Simulation summary

| formula | symmetry | functional | result |
|---|---|---|---|
| YZnGa2 | Cmcm | r²SCAN | resistivity–mean free path product 18.4 10⁻¹⁶ Ω m²; resistivity × electron MFP, best axis 15.5 10⁻¹⁶ Ω m²; resistivity × electron MFP, worst axis 28.9 10⁻¹⁶ Ω m²; charge-current spin polarization Pj (majority spin positive) 0.00 % |
| LaNb3O8 | Pmma | r²SCAN | resistivity–mean free path product 40.7 10⁻¹⁶ Ω m²; resistivity × electron MFP, best axis 15.3 10⁻¹⁶ Ω m²; resistivity × electron MFP, worst axis 245.6 10⁻¹⁶ Ω m²; charge-current spin polarization Pj (majority spin positive) 0.00 % |
| TaVCo2Si2 | Pmc2_1 | r²SCAN | resistivity–mean free path product 60.4 10⁻¹⁶ Ω m²; resistivity × electron MFP, best axis 43.6 10⁻¹⁶ Ω m²; resistivity × electron MFP, worst axis 88.2 10⁻¹⁶ Ω m²; charge-current spin polarization Pj (majority spin positive) 0.00 % |
| Hf3InN | Cmcm | r²SCAN | resistivity–mean free path product 17.2 10⁻¹⁶ Ω m²; resistivity × electron MFP, best axis 9.4 10⁻¹⁶ Ω m²; resistivity × electron MFP, worst axis 41.8 10⁻¹⁶ Ω m²; charge-current spin polarization Pj (majority spin positive) 0.00 % |
| niobium dioxide | C2/m | r²SCAN | resistivity–mean free path product 240.8 10⁻¹⁶ Ω m²; resistivity × electron MFP, best axis 182.1 10⁻¹⁶ Ω m²; resistivity × electron MFP, worst axis 447.0 10⁻¹⁶ Ω m²; charge-current spin polarization Pj (majority spin positive) 0.00 %; ratio of the highest to the intermediate plasma energy ħω_p 1.1 |
| orthorhombic PtSi | Pnma | r²SCAN | resistivity–mean free path product 17.1 10⁻¹⁶ Ω m²; resistivity × electron MFP, best axis 15.4 10⁻¹⁶ Ω m²; resistivity × electron MFP, worst axis 19.2 10⁻¹⁶ Ω m²; charge-current spin polarization Pj (majority spin positive) 0.00 % |
| Sr3FeVReO9 | P4mm | r²SCAN | resistivity–mean free path product 48.1 10⁻¹⁶ Ω m²; resistivity × electron MFP, best axis 32.1 10⁻¹⁶ Ω m²; charge-current spin polarization Pj (majority spin positive) 0.00 % |
| MgSc3CrZr3N8 | R-3m | r²SCAN | resistivity–mean free path product 19.6 10⁻¹⁶ Ω m²; resistivity × electron MFP, best axis 19.3 10⁻¹⁶ Ω m²; resistivity × electron MFP, worst axis 19.7 10⁻¹⁶ Ω m²; charge-current spin polarization Pj (majority spin positive) 0.00 % |